Computed values

## Al3CuPt (P3m1, #156)
DFT-PBE results
density of states within about 0.2 eV of the Fermi level: 0.200 states/eV per atom